- ordered Ge$_{0.5}$Si$_{0.5}$P (R3m): r2SCAN density 3.05 g cm⁻³, energy relative to competing phases 29 meV/atom
- TiLiNaO$_{3}$ (C2/c): r2SCAN density 3.09 g cm⁻³, energy relative to competing phases 43 meV/atom, energy of cohesion 5.37 eV per atom
- Sr2NiRhO6 (C2/m): r2SCAN+U density 5.67 g cm⁻³, energy relative to competing phases 59 meV/atom
- CaCo2 (Fd-3m): PBE density 5.57 g cm⁻³, energy relative to competing phases 108 meV/atom, energy of cohesion 3.88 eV per atom, electronic DOS g(E$_{F}$) 1.39 per eV per atom
- SnBrCl (Amm2): optB86b-vdW density 4.76 g cm⁻³, energy relative to competing phases 18 meV/atom
- cesium oxide (P2$_{1}$/c): PBE density 4.21 g cm⁻³, energy relative to competing phases 65 meV/atom, energy of cohesion 2.43 eV per atom; vs experiment: Cs2O (hexagonal, R-3m): density 4.65 g/cm³ (298 K), cohesive energy 2.4995 eV per atom (0 K)
- Ti4SiC3 (P63/mmc): r2SCAN density 4.59 g cm⁻³, energy relative to competing phases -2 meV/atom, energy of cohesion 6.72 eV per atom, electronic DOS g(E$_{F}$) 0.35 per eV per atom; vs experiment: density 4.59 g/cm³ (theoretical density from lattice parameters)
- Cu$_{4}$Pt$_{5}$Sb (P4/m): r2SCAN density 15.66 g cm⁻³, energy relative to competing phases 11 meV/atom, energy of cohesion 4.86 eV per atom, electronic DOS g(E$_{F}$) 0.37 per eV per atom
- Al$_{2}$PdY (Cmcm): r2SCAN density 5.44 g cm⁻³, energy relative to competing phases -9 meV/atom, energy of cohesion 4.69 eV per atom, electronic DOS g(E$_{F}$) 0.41 per eV per atom
- AuAgRb$_{2}$C$_{4}$ (I4/mmm): r2SCAN density 4.11 g cm⁻³, energy relative to competing phases 343 meV/atom, energy of cohesion 4.55 eV per atom
- Nb$_{4}$LaNaO$_{12}$ (I4/mmm): r2SCAN density 4.93 g cm⁻³, energy relative to competing phases 26 meV/atom, energy of cohesion 6.61 eV per atom
- Os$_{3}$GdB$_{2}$ (P6/mmm): r2SCAN density 15.48 g cm⁻³, energy relative to competing phases 84 meV/atom, energy of cohesion 7.14 eV per atom, electronic DOS g(E$_{F}$) 0.53 per eV per atom
- CeReB4 (Pbam): r2SCAN density 9.58 g cm⁻³, energy relative to competing phases -19 meV/atom, energy of cohesion 6.66 eV per atom, electronic DOS g(E$_{F}$) 0.32 per eV per atom
- Ti$_{2}$CsCl$_{7}$ (P2$_{1}$/m): r2SCAN+rVV10 density 3.04 g cm⁻³, energy relative to competing phases -13 meV/atom, energy of cohesion 4.10 eV per atom
- Al$_{5}$PdGd$_{3}$ (P$\bar{6}$2m): r2SCAN density 6.25 g cm⁻³, energy relative to competing phases 16 meV/atom, energy of cohesion 4.44 eV per atom, electronic DOS g(E$_{F}$) 0.30 per eV per atom
- ZnCd$_{3}$Mg$_{2}$Ce (Fmm2): PBE density 6.22 g cm⁻³, energy relative to competing phases 28 meV/atom, energy of cohesion 1.70 eV per atom, electronic DOS g(E$_{F}$) 1.13 per eV per atom